First-principles data

NaSr7Al4Nb4O24 (P-43m) by r²SCAN => G-modulus 110 GPa, Young's modulus (Y) 275 GPa
Ta$_3$Re (Fm$\bar{3}$m) by r²SCAN => incompressibility 250 GPa
La$_3$Dy$_3$Cu$_2$Si$_2$S$_{14}$ (P3) by the study of doping limits (r²SCAN+rVV10, against HSE06's band edges) => p-type doping limit above the VBM 0.02 eV, n-type Fermi-level limit below E$_C$ 0.53 eV
CuMg$_6$Ni$_{11}$O$_{18}$ (P1) by r²SCAN+U => ρ 5.73 g/cc, decomposition energy (negative if stable) 16 meV per atom